Computed values

Formula	Space group	Case	Method	Remark	Surface energy [J m-2]
lutetium scandium antimonide (LuScSb2)	P-3m1	(20-21) surface plane	r²SCAN+rVV10	-	1.18
Bi8In3IrTa3SbO28	P1	(010) surface	r2SCAN	-	0.94
Ti3Si	P63/mmc	(10-11) surface	r2SCAN	-	2.18
lanthanum oxide (La2O3)	P-4m2	(112) surface plane	r2SCAN	-	0.18
indium chromium oxide (In2Cr3O12)	R-3	(11-20) surface plane, no spin	r2SCAN	-	0.56
Ca2AuO2Cl	R-3m	(10-14) surface	r2SCAN	-	0.63
indium nitride (InN)	Pnnm	(010) surface plane	r2SCAN	-	1.16
copper mercury oxide (Cu2HgO4)	I41/a	(211) surface plane	r²SCAN+U+rVV10	may be polar	1.41
manganese phosphide (Mn3P)	I-4	(101) surface plane	r2SCAN	-	1.51
Nb10O23	C2/m	(001) surface	r2SCAN	-	0.68
ordered Mg0.75Zn0.25O	P63mc	(21-30) surface plane	r2SCAN	-	1.44
SmAlO3 perovskite	-	(100) surface plane	r2SCAN	-	1.81
scandium nickel germanide (Sc6Ni16Ge7)	Fm-3m	(311) surface plane	r2SCAN	-	1.99
W2SeS3	P63/mmc	(0001) surface	r2SCAN	-	0.04
CuP2O6	C2/c	(110) surface plane	r²SCAN+U+rVV10	-	0.63
zirconium titanium oxide (ZrTi2O6)	P1	(01-1) surface plane	r2SCAN	-	1.23
La3Pt3Bi4 intermetallic	I-43d	(211) surface plane	r²SCAN+rVV10	-	1.01
monazite-type BiPO4	P21/c	(120) surface	r2SCAN	perhaps lowered by a distortion	0.56
magnesium titanium oxide (MgTiO2)	P-6m2	(10-11) surface plane	r2SCAN	may be polar	1.34
Mn4GeP	Pnma	(011) surface plane	r2SCAN	-	1.43
hafnium tungsten nitride (HfW2N4)	Pnnm	(110) surface plane	r2SCAN	-	2.54
Hf2N	I41/amd	(100) surface	r2SCAN	-	1.93
Gd3O4	P-3m1	(0001) surface	r2SCAN	-	0.77
Ru2NbSn intermetallic	I4/mmm	(112) surface plane	r2SCAN	-	1.57